r2SCAN predicts that an O atom (bonded to 3 In and 1 Ga; to 3 In without the defect; 2.47 Å from the defect) at an O vacancy with one H 2.6 Å away (charge -1; as H on metal; the missing O was bonded to 3 In; the metals nearest to the vacant site are In at 1.6 Å, In at 2.2 Å, In at 2.5 Å, In at 2.8 Å and Ga at 3.0 Å) in amorphous In-Ga oxide (In:Ga = 3:1) (remark: not checked against measurements; a learned potential made the glass; it may ionize in a larger cell; metals trap two of the electrons, and in HSE06 such forms are almost never as stable as charge +1; without the cell's charged background, about 0.2 eV higher per unit of positive charge; with the core hole its sign may differ) has an initial-state O 1s binding-energy shift (relative to its element's mean in the defect-free film) of 0.08 eV and an initial-state O 1s binding-energy shift (relative to the same atom without the defect) of -0.04 eV.

r2SCAN predicts that InGaZnO4 (R3m) with [Sn_Zn] = 7.7×10²⁰ cm⁻³ (6.25% of all Zn sites) (crystalline, Ga and Zn in distinct layers, ordered neutral dopants, lattice constants fixed at pristine r2SCAN values, SOC neglected) (remark: not checked against measurements; the Fermi level is uncertain) has a Fermi level above the conduction band edge of 1.403 eV.

one-shot HSE06 on r²SCAN+rVV10 orbitals and geometries gives a substrate-free Hf0.5Zr0.5O2 film 8 cation layers thick, cut parallel to the (112) plane of the tetragonal P42/nmc crystal (indexed using lattice parameters 3.6, 3.6 and 5.2 Å, alternating planes of hafnium and zirconium, uptake of 1 NH3 per 37 Å² cell on each face) (remark: not checked against measurements; it may have no barrier to the lower form; rough, as the bare film leaves this phase; only metastable) an energy change from the bare film (per NH3 taken up, negative if favorable) of -1.168 eV.

harmonic transition-state theory on RPBE//rev-vdW-DF2 gives the Al(CH3)2F* → Al(CH3)F* + CH3* step on Al-terminated D0₂₃ ZrAl3(110) a log10 of the forward rate constant in s⁻¹ (200 °C) of 12.8, a log10 of the forward rate constant in s⁻¹ (300 °C) of 12.8, a log10 of the forward rate constant in s⁻¹ (400 °C) of 12.8, a log10 of the backward rate constant in s⁻¹ (300 °C, per site at unit coverages) of 10.1 and a log10 of the reaction probability per collision from the gas (300 °C) of -0.1.

HSE06 ΔSCF on r²SCAN+rVV10 geometries predicts that a C atom (in C2H5Zn; bonded to 3 H and C) of the adsorbed product of the step O-H* + ZnEt2 → O-ZnEt* + C2H6 on hydroxylated rutile SnO2(110) slab, 4.7 terminal OH and 4.7 μ-OH per nm² (coverage 0.78 × 10¹⁴ cm⁻²) (remark: not checked against measurements; the product may have lower forms) has a core-level C 1s binding-energy shift (relative to C bonded to 3 H and C in gaseous ZnEt2) of -0.92 eV.

PBEsol on HSE06 geometries predicts that a Pd atom occupying a Ga lattice site in hexagonal GaN (charge +1, spin 1, about C3v symmetry, nucleus: N with 4 Ga at 1.93 to 1.95 Å, 4.92 Å from the atom with the most spin, mean of 6 alike) has an isotropic ¹⁴N hyperfine coupling a of 1.67 MHz, an axial ¹⁴N hyperfine coupling b (A∥ = a + 2b) of 0.69 MHz, a quadrupole coupling eQVzz/h of ¹⁴N of 0.11 MHz and a net spin on the atom (in its Voronoi cell) of 0.025 electrons.

r2SCAN predicts that Ag at the Σ7 symmetric tilt GB with (321) boundary plane and [-111] rotation axis in fcc Rh (areal solute density 1/0.81 nm⁻²) (remark: only its sign was checked against measurements; the host has moments that may be an artifact) has a Rice-Wang change in the work of separation per solute atom (negative if embrittling) (solute left where the cleavage finds it) of -0.79 eV and a change in the work of separation per area (solute left where the cleavage finds it) of -0.16 J/m².

r²SCAN + T-matrix and Boltzmann transport gives a B atom occupying an O lattice site in wurtzite BeO (-3 charge state, excluding phonon scattering by free carriers, isotropic average) (remark: this method missed its lab check on dopants that give free carriers; the defect's scattering is probably a little low) a threshold defect concentration (lowering the lattice thermal conductivity at 300 K by 10%) of 4.4e+18 cm⁻³ and a threshold defect concentration (lowering the lattice thermal conductivity at 300 K by 50%) of 5.3e+19 cm⁻³.

r2SCAN predicts that vacancy-mediated Sn diffusion in HfB2 (P6/mmm, No. 191) (substitutional on the Hf site, paired with V_Hf) has a Bader charge of Sn (in the lowest state) of 1.16 e, a magnetic moment of Sn (in the lowest state) of 0 μB, a relaxation volume (in the lowest state) of -0.1 Å³, a shortest Sn-B distance (in the lowest state) of 2.41 Å and a shortest Sn-Hf distance (in the lowest state) of 2.97 Å.

RPBE//rev-vdW-DF2 predicts that cyclo[CCH(O)CHCHCH]_ads → cyclo[CCHCHCHCH]_ads + O_ads at the copper (111) surface has an activation barrier from the adsorbed reactant of 0.79 eV.

r²SCAN on HSE06 geometries gives F on C's site next to vanadium (V, which isn't a vacancy) on Si's site in 4H-SiC (P63mc) (4H polytype, charge +3, spin 1/2, on the quasi-cubic site of C and the quasi-cubic site of Si, about C1 symmetry, nucleus: C with 3 Si at 1.86 to 1.89 Å and 1 V at 1.91 Å, 1.91 Å from the atom with the most spin) (remark: in a test radical the isotropic part was over 25% off the all-electron value) an isotropic ¹³C hyperfine coupling a of -13.8 MHz and an axial ¹³C hyperfine coupling b (A∥ = a + 2b) of 1.72 MHz.

r²SCAN ΔSCF predicts that an O atom (neighbours Zn at 1.95 Å (which has 4 O), Ga at 2.02 Å (4 O), Zn at 2.05 Å (4 O), Zn at 2.12 Å (4 O); 3.97 Å from the defect) at an O vacancy (charge +2; the missing O was bonded to 3 Ga; nearest metals Ga at 2.5 Å, Ga at 3.3 Å, Zn at 3.3 Å, Zn at 3.4 Å and Ga at 3.5 Å) in amorphous Ga-Zn oxide (Ga:Zn = 2:1) (remark: not checked against measurements; a learned potential made the glass; includes a lasting rearrangement of the glass; without the cell's charged background, about 0.2 eV higher per unit of positive charge) has a core-level O 1s binding-energy shift (relative to its element's mean in the defect-free film) of 0.16 eV.

r²SCAN + one-dimensional multiphonon theory with HSE06 coupling predicts that a defect pair of a Ga-on-As antisite and an interstitial H atom in zinc blende GaAs (total magnetization (μB): 1 for q = 0, 0 for q = -1) (remark: other routes probably dominate; depends on where the coupling is taken; such values missed their lab check badly, and real capture can be far faster) has a direct multiphonon capture cross-section at 300 K (electron capture at charge 0) of 2e-22 cm².

r2SCAN predicts that As on Si's site next to Zr on Si's site in α-quartz SiO2 (P3221) (net spin 1 μB at charge 0 and 0 μB at charge -1) (remark: one charge is never the lowest (negative U); this method missed its lab check) has a transition level above valence band (0/-1) of 2.84 eV and a transition level below conduction band (0/-1) of 3.77 eV.

r2SCAN predicts that an O vacancy near the interface of Al2O3 on Si(001) (2.3 Å into the amorphous Al2O3 from interface 2, the lower (001) face of Si against Al2O3, at a site bonded to 3 Al, Fermi level at the VBM of Si, against O2 molecules) (remark: one site in one model; includes a wider rearrangement of the stack; not checked against measurements) has a formation energy (charge +1) of 5.58 eV.

LDA gives a (101) superlattice of rutile TiO2 and HfO2 (1 and 3 cation planes in turn, stress-free, space group Pc, the ideal rutile cell's axes) (remark: not checked against measurements; the cell is polar, so this may be a frozen ferroelectric's response; undoped rutile TiO2 comes out much too soft) an ionic polarization from formal charges of 7.5 μC/cm².

r²SCAN ΔSCF predicts that a defect pair of a Si atom occupying an As lattice site and a Si atom occupying a B lattice site in c-BAs (charge 0, atom: As with 3 B at 2.06 Å and 1 Si at 2.28 Å, 2.3 Å from the defect) (remark: such values missed their lab check; one k-point can split like atoms by about 0.3 eV) has a core-level As 3d binding-energy shift (relative to the perfect crystal) of 0.12 eV, an initial-state part of the As 3d shift (relative to the perfect crystal) of 0.15 eV and a final-state (screening) part of the As 3d shift (relative to the perfect crystal) of -0.03 eV.

HSE06 gives an Ag atom occupying a Mg lattice site in MgO (Fm-3m, No. 225) (charge +2, spin 1/2, about D4h symmetry, nucleus: O with 1 Ag at 2.02 Å and 5 Mg at 2.15 to 2.27 Å, 2.02 Å from the atom with the most spin, mean of 4 alike) an isotropic ¹⁷O hyperfine coupling a of -9.37 MHz, an axial ¹⁷O hyperfine coupling b (A∥ = a + 2b) of -7.11 MHz, a quadrupole coupling eQVzz/h of ¹⁷O of -8.70 MHz, a field-gradient asymmetry η of 0.01, a net spin on the atom (in its Voronoi cell) of 0.037 electrons and a net s spin on the atom (in its PAW sphere) of 0.001 electrons.

DD-RSH-CAM gives a Na atom occupying an Al lattice site in InAl7N8 (Cm, No. 8) (chemically ordered alloy, 2a site, 4 N neighbors, mean bond length 1.91 Å) a transition level above valence band (+1/0) of 1.13 eV, a transition level below conduction band (+1/0) of 4.08 eV, a transition level above valence band (0/-1) of 1.72 eV and a transition level below conduction band (0/-1) of 3.50 eV.

HSE06 on r²SCAN geometries gives an O atom (bonded to 2 In and 2 Zn at 1.96 to 2.18 Å) in amorphous indium zinc oxide with an atomic In:Zn ratio of 1:1 (no defects, quench #6) (remark: such values missed their lab check; a learned potential made the glass) a quadrupole coupling C_Q of ¹⁷O of 2.05 MHz.

PBE0-D3(BJ)//ωB97X-D3(BJ) gives the gas-phase ion-pair formation e⁻ + Cu(acac)(NMe3) → Cu(acac)⁻ + NMe3⁺ + e⁻ (acac: acetylacetonato) (remark: not checked against measurements) a thermochemical threshold energy at 0 K of 8.42 eV.

RPBE//rev-vdW-DF2 predicts that the reaction Ni(Cp)* → Ni(cyclo[CCHCHCHCH])* + H* on Al-terminated Ni2Al3(10-11) (remark: this method puts whole depositions too far uphill) has a reaction energy (each species adsorbed separately) of 0.33 eV.

HSE06 on r²SCAN geometries gives an O atom (bonded to 2 In and 1 Zn at 1.89 to 2.10 Å) in amorphous In-Ga-Zn oxide (In:Ga:Zn = 2:1:3) (defect-free, quenched sample 7) (remark: such values missed their lab check; a learned potential made the glass) a quadrupole coupling C_Q of ¹⁷O of 4.84 MHz.

ωB97X-D3(BJ) predicts that the transition state of the gas-phase abstraction RhH(PF3)4 + H → Rh(PF3)4 + H2 (doublet path) has a Rh-H distance (breaking bond) of 1.61 Å, a Rh-H Mayer bond order (breaking bond) of 0.70, a H-H distance (forming bond) of 1.66 Å and a H-H Mayer bond order (forming bond) of 0.07.